formula, symmetry, method, frequency of the most intense IR-active phonon [cm^-1], IIR of the strongest band [km/mol], ΣI_IR [km/mol], highest longitudinal-optic (LO) polar mode frequency [cm^-1]
tetragonal NiAs₂O₄, "P4₂/mbc, no. 135", r2SCAN+U and HSE06, 454, 1722, 4620, 800
double perovskite La₂LiSbO₆, -, r2SCAN, 374, 780, 7811, 668
orthorhombic MnBaKO₄, "Pnma, no. 62", r2SCAN+U and HSE06, 779, 1148, 3993, 874
monoclinic Cu₂Y₂O₅, "C2/m, no. 12", r2SCAN and HSE06, 525, 968, 6330, 723
orthorhombic HfCuTlS₃, "Cmcm, no. 63", r2SCAN, 145, 1114, 3007, 323
perovskite TiYO₃, "Pnma, no. 62", PBEsol+U, 425, 802, 4866, 684
Sr6CaHf(BO3)6, R-3, r2SCAN, 1162, 7012, 24871, 1379
Hg2SnSe4, I-4, r2SCAN+rVV10 and r2SCAN, 129, 407, 1263, 246
tetragonal SnZnP₂, "P4̄m2, no. 115", r2SCAN, 313, 527, 1167, 352
monoclinic ScCo₃Ca₆O₁₂, "C2, no. 5", r2SCAN+U and HSE06, 475, 1590, 15102, 678
tetragonal Sn₂Sr₃O₇, "I4/mmm, no. 139", r2SCAN, 702, 2130, 8426, 778
Ba3SrF8, I4/mmm, r2SCAN, 191, 1686, 2605, 351
monoclinic Y₅LaN₆, "C2/m, no. 12", r2SCAN, 74, 8022, 28215, 540
KZnP, P63/mmc, r2SCAN, 323, 734, 884, 368
rhombohedral Bi₂SrTe₄, "R3̄m, no. 166", r2SCAN+rVV10 and r2SCAN, 98, 884, 2049, 169
trigonal PdYTeO₆, "P3̄1c, no. 163", r2SCAN and HSE06, 463, 2702, 6671, 709